Task: estimate the r2SCAN+rVV10 result for Tl2ThTe3 (space group P21/m).
Answer: theoretical direct gap Eg^dir 1.13 eV

Q: What does HSE06+D3 give for YO4N (space group C2/m)?
A: The theoretical direct gap Eg^dir is 5.28 eV, the theoretical Eg (with SOC) is 5.23 eV, the D_calc is 3.55 g/cc and the E_compound − E_competing phases is 49 meV/atom.

Q: What does DFT-HSE06 give for YScOSe2 (space group Pnma)?
A: The theoretical direct gap Eg^dir is 2.16 eV and the theoretical Eg (with SOC) is 2.08 eV.

Task: estimate the DFT-HSE06 result for GeSi7 (space group P-43m).
Answer: theoretical direct gap Eg^dir 0.96 eV, D_calc 2.73 g/cc and E_compound − E_competing phases 6 meV/atom

In experiments on MgSe (F-43m), the band gap is 4.05 eV (zinc blende, 300 K) and the band gap is 4.0 eV (zincblende). In experiments on MgSe (cubic), the density is 4.2 g/cm³.
Task: estimate the DFT-HSE06 result for zinc-blende MgSe.
Answer: theoretical direct gap Eg^dir 3.60 eV, theoretical Eg (with SOC) 3.46 eV, D_calc 3.24 g/cc and E_compound − E_competing phases 6 meV/atom

Task: estimate the DFT-HSE06 result for Sr3As2S6 (space group C2/c).
Answer: theoretical direct gap Eg^dir 1.89 eV

Q: What does DFT-HSE06 give for příbramite (CuSbSe2) (space group Pnma)?
A: The theoretical direct gap Eg^dir is 1.07 eV.

Task: estimate the DFT-HSE06 result for LiBaYS3 (space group Cmcm).
Answer: theoretical direct gap Eg^dir 2.94 eV and theoretical Eg (with SOC) 2.74 eV